With ωB97M-V//ωB97X-D3(BJ), we obtain for gaseous Al(nPr)Cl (name: chloro(propyl)aluminium) an Al 3p contribution to the hole orbital after ionisation without geometry relaxation of 32 %, an Al 3s contribution to the hole orbital after ionisation without geometry relaxation of 32 %, a C 2p contribution to the hole orbital after ionisation without geometry relaxation of 16 %, a Cl 3p contribution to the hole orbital after ionisation without geometry relaxation of 9 %, a share of the vertical-ionization hole orbital not accounted for by the isolated atoms' occupied shells of 6 % and an RMS radius of the vertically ionized orbital of 1.9 Å. With ωB97M-V//ωB97X-D3(BJ), we obtain for gaseous AlH(OSiH3) (name: hydrido(siloxo)aluminium) an Al 3p contribution to the hole orbital after ionisation without geometry relaxation of 36 %, an Al 3s contribution to the hole orbital after ionisation without geometry relaxation of 34 %, a H 1s contribution to the hole orbital after ionisation without geometry relaxation of 15 %, an O 2p contribution to the hole orbital after ionisation without geometry relaxation of 7 %, a share of the vertical-ionization hole orbital not accounted for by the isolated atoms' occupied shells of 6 % and an RMS radius of the vertically ionized orbital of 1.7 Å.